Task: estimate the r²SCAN+rVV10 result for KCdSb (space group P4/nmm).
Answer: formation energy per atom -0.5 eV per atom

Task: estimate the r2SCAN result for GaHf₃N₂ (space group P6₃/mmc).
Answer: formation energy per atom -1.5 eV per atom